According to r²SCAN, the (010) surface of Sr2IrGe (Amm2) (11.8 Å film) has a mean nearest-neighbour distance of 2.756 Å, a vertical distance between the film's topmost and bottommost nuclei of 9.621 Å and a minimum distance between any two atoms of 2.387 Å. At the r²SCAN level, a neutral vacant selenium site in CsCrSe2 (R-3m, rhombohedral) (simulation box of 52 atoms) shows an avg. 1NN radial relaxation around the defect (+ outward, − inward) of 0.173 Å and a maximum change in position of a host atom of 0.174 Å. At the GGA-PBEsol level, cubic Pt3Al shows a N(E) within ~0.4 eV of EF of 0.577 states/eV per atom, a Hill shear modulus of 107.2 GPa, a Hill Young's modulus EH of 281.9 GPa, a second-order elastic constant C11 of 361.2 GPa, a second-order elastic constant C12 of 199.3 GPa and a second-order elastic constant C44 of 129.4 GPa. At the PET-OMat-S (machine-learned potential) level, Y3AgPd2Si2Ge (Amm2) shows a Hill shear modulus of 45.06 GPa, a Hill Young's modulus EH of 116.7 GPa, a max. Γ phonon freq. (computed cell) of 290.3 cm⁻¹, an Y3Ag3Si2Ge–Y3Pd3Si2Ge mixing energy (P-62m endmembers as reference) of 2.888 meV per atom, a Poisson's ratio from the Hill-averaged bulk and shear moduli of 0.295 and a polycrystalline P-wave velocity of 4.789 km s⁻¹. According to r²SCAN, a (1 1 1)-oriented Y6In2C surface (Fm-3m, cubic) (11.2 Å thick film) has a mean nearest-neighbour distance of 2.631 Å, a vertical distance between the film's topmost and bottommost nuclei of 8.652 Å and a minimum distance between any two atoms of 2.376 Å. According to HSE, MgCN2 (Pnma, orthorhombic) has a unit-cell edge length a of 10.84 Å, a b lattice parameter of 3.270 Å, a c lattice constant of 4.793 Å, a crystal density of 2.516 g/cc, a mean nearest-neighbour distance of 1.460 Å and a minimum distance between any two atoms of 1.217 Å. According to r2SCAN+D3(BJ), an arsenic-on-tellurium substitution (site 1 of 4) in ordered In0.25Al0.75Te (P63mc, hexagonal) (1/24 substitution) (remark: doubtful: the moment doesn't fit the electron count, so bands are partly filled on this k-mesh) has a calculated largest eigenvalue gap in the neighborhood of the Fermi level of 0.659 eV and a calculated occupied-unoccupied gap of 0.000 eV. At the HSE06+D3 level, a lead-on-silver substitution in AgNCO (P21/m, monoclinic) (1/8 substitution) shows a calculated largest eigenvalue gap in the neighborhood of the Fermi level of 1.868 eV, a calculated occupied-unoccupied gap of 1.094 eV, a total magnetization of the cell of 1 μ_B and a maximum spin magnetic moment on a single atom of 0.267 μ_B.